Calculated properties

Compound & System & Theory & Remark & In 1s BE shift (initial state only) vs. mean In BE of the defect-free film [eV] & Initial-state In 1s core-level shift (CLS) from the same atom's binding energy in the pristine structure [eV] \\
\hline
amorphous InGaZnO$_{4}$ quenched at 270 K/ps & In atom (bonded to 5 O; 3.47 Å from the defect) at an O vacancy holding one H (charge +1; as H on metal; the missing O was bonded to 2 In and 2 Zn; nearest metals Zn at 2.0 Å, Zn at 2.0 Å, In at 2.1 Å, Zn at 3.2 Å and Ga at 3.3 Å) & r2SCAN meta-GGA & not checked against measurements; a learned potential made the glass; includes a lasting rearrangement of the glass; without the cell's charged background, about 0.2 eV higher per unit of positive charge; with the core hole its sign may differ & 0.11 & 0.06 \\